crystal	space group	functional	transverse speed of sound in a polycrystal [km/s]	elastic Debye temperature [K]
VMn₃Ge₂C₂	P3m1	GGA-PBEsol	3.668	548.8